{"compound": "orthorhombic La3BiO7", "space_group": "Cmcm", "method": "Boltzmann equation in r2SCAN", "share of the lattice thermal conductivity that is tunnelling between modes at 300 K by the Boltzmann equation in r2SCAN [%]": 15.00, "ratio of the best direction's lattice thermal conductivity to the worst's at 300 K by the Boltzmann equation in r2SCAN": 1.69, "lattice thermal conductivity in r2SCAN at 300 K in the worst direction [W/(m K)]": 2.40, "mean width of the phonons, as a share of their frequency, at 300 K by the Boltzmann equation in r2SCAN [%]": 4.50, "mean lattice thermal conductivity at 300 K by the Boltzmann equation in r2SCAN [W/(m K)]": 3.19}
{"compound": "Ag2CdSnSe4", "space_group": "Pmn21", "method": "Boltzmann equation in r2SCAN", "share of the lattice thermal conductivity that is tunnelling between modes at 300 K by the Boltzmann equation in r2SCAN [%]": 19.81, "ratio of the best direction's lattice thermal conductivity to the worst's at 300 K by the Boltzmann equation in r2SCAN": 1.49, "lattice thermal conductivity in its worst direction at 300 K by the Boltzmann equation in r2SCAN [W/(m K)]": 0.46, "mean width of the phonons, as a share of their frequency, at 300 K by the Boltzmann equation in r2SCAN [%]": 6.04, "mean lattice thermal conductivity at 300 K by the Boltzmann equation in r2SCAN [W/(m K)]": 0.59}
{"compound": "YAl3O6", "space_group": "C2/c", "method": "Boltzmann equation in r2SCAN", "share of the lattice thermal conductivity that is tunnelling between modes at 300 K by the Boltzmann equation in r2SCAN [%]": 7.95, "ratio of the best direction's lattice thermal conductivity to the worst's at 300 K by the Boltzmann equation in r2SCAN": 1.33, "lattice thermal conductivity in its worst direction at 300 K by the Boltzmann equation in r2SCAN [W/(m K)]": 7.42, "mean width of the phonons, as a share of their frequency, at 300 K by the Boltzmann equation in r2SCAN [%]": 1.50, "mean lattice thermal conductivity at 300 K by the Boltzmann equation in r2SCAN [W/(m K)]": 8.31, "mean lattice thermal conductivity in r2SCAN at 300 K in grains of 20 nm [W/(m K)]": 3.8}
{"compound": "orthorhombic BeSiN2", "space_group": "Pna21", "method": "Boltzmann equation in r2SCAN", "share of the lattice thermal conductivity that is tunnelling between modes at 300 K by the Boltzmann equation in r2SCAN [%]": 0.18, "ratio of the best direction's lattice thermal conductivity to the worst's at 300 K by the Boltzmann equation in r2SCAN": 1.05, "lattice thermal conductivity in its worst direction at 300 K by the Boltzmann equation in r2SCAN [W/(m K)]": 144.67, "mean width of the phonons, as a share of their frequency, at 300 K by the Boltzmann equation in r2SCAN [%]": 0.16, "mean lattice thermal conductivity at 300 K by the Boltzmann equation in r2SCAN [W/(m K)]": 149.10, "mean lattice thermal conductivity in r2SCAN at 300 K in grains of 20 nm [W/(m K)]": 21.6}
{"compound": "tetragonal Zr3GeO8", "space_group": "I-42m", "method": "Boltzmann equation in r2SCAN", "share of the lattice thermal conductivity that is tunnelling between modes at 300 K by the Boltzmann equation in r2SCAN [%]": 11.00, "ratio of the best direction's lattice thermal conductivity to the worst's at 300 K by the Boltzmann equation in r2SCAN": 1.27, "lattice thermal conductivity in its worst direction at 300 K by the Boltzmann equation in r2SCAN [W/(m K)]": 3.82, "mean width of the phonons, as a share of their frequency, at 300 K by the Boltzmann equation in r2SCAN [%]": 2.30, "mean lattice thermal conductivity at 300 K by the Boltzmann equation in r2SCAN [W/(m K)]": 4.52}
{"compound": "triclinic Ta5Nb3O12", "space_group": "P1", "method": "Boltzmann equation in r2SCAN", "share of the lattice thermal conductivity that is tunnelling between modes at 300 K by the Boltzmann equation in r2SCAN [%]": 1.13, "ratio of the best direction's lattice thermal conductivity to the worst's at 300 K by the Boltzmann equation in r2SCAN": 1.11, "lattice thermal conductivity in its worst direction at 300 K by the Boltzmann equation in r2SCAN [W/(m K)]": 12.77, "mean width of the phonons, as a share of their frequency, at 300 K by the Boltzmann equation in r2SCAN [%]": 0.77, "mean lattice thermal conductivity at 300 K by the Boltzmann equation in r2SCAN [W/(m K)]": 13.37, "mean lattice thermal conductivity in r2SCAN at 300 K in grains of 50 nm [W/(m K)]": 4.1}
{"compound": "rock-salt ScN", "space_group": "Fm-3m", "method": "Boltzmann equation in r2SCAN", "share of the lattice thermal conductivity that is tunnelling between modes at 300 K by the Boltzmann equation in r2SCAN [%]": 0.46, "ratio of the best direction's lattice thermal conductivity to the worst's at 300 K by the Boltzmann equation in r2SCAN": 1.00, "lattice thermal conductivity in its worst direction at 300 K by the Boltzmann equation in r2SCAN [W/(m K)]": 39.35, "mean width of the phonons, as a share of their frequency, at 300 K by the Boltzmann equation in r2SCAN [%]": 1.26, "mean lattice thermal conductivity in r2SCAN at 300 K [W/(m K)]": 39.35, "experimental value": "thermal conductivity 27.9 W/(m K) (cubic)"}
{"compound": "ZnGa4ON4", "space_group": "P3m1", "method": "Boltzmann equation in r2SCAN", "share of the lattice thermal conductivity that is tunnelling between modes at 300 K by the Boltzmann equation in r2SCAN [%]": 0.39, "ratio of the best direction's lattice thermal conductivity to the worst's at 300 K by the Boltzmann equation in r2SCAN": 1.78, "lattice thermal conductivity in its worst direction at 300 K by the Boltzmann equation in r2SCAN [W/(m K)]": 47.01, "mean width of the phonons, as a share of their frequency, at 300 K by the Boltzmann equation in r2SCAN [%]": 0.48, "mean lattice thermal conductivity at 300 K by the Boltzmann equation in r2SCAN [W/(m K)]": 71.49, "mean lattice thermal conductivity in r2SCAN at 300 K in grains of 20 nm [W/(m K)]": 11.7}